At the HSE06 + SOC level, hole carriers in NaBeSb (P63/mmc) shows a thermoelectric power (TEP) at 900 K with doping of 1e+18 per cubic centimetre of 578 μV K⁻¹, a thermoelectric power (TEP) at 900 K with doping of 1e+19 per cubic centimetre of 384 μV K⁻¹, a thermoelectric power (TEP) at 900 K with doping of 1e+20 per cubic centimetre of 201 μV K⁻¹ and a thermoelectric power (TEP) at 900 K with doping of 1e+21 per cubic centimetre of 100 μV K⁻¹.
According to r²SCAN, NaPO3 (P-1) has a mass-specific isochoric heat capacity at 298 K of 0.821 kJ/(kg K).